{"compound": "Fe6IrSi", "space_group": "P4/mmm", "system": "(112) surface", "method": "r2SCAN meta-GGA", "work function [eV]": 4.81}
{"compound": "Nb2Ni3Ga", "space_group": "P6_3/mmc", "system": "(0001) surface plane", "method": "r2SCAN meta-GGA", "work function [eV]": 4.20}
{"compound": "Ni7PdSn8", "space_group": "P-1", "system": "(001) surface plane, spin-paired calculation", "method": "r2SCAN meta-GGA", "work function [eV]": 4.59}
{"compound": "Fe5Pt", "space_group": "Cmmm", "system": "(100) surface plane", "method": "r2SCAN meta-GGA", "work function [eV]": 4.83}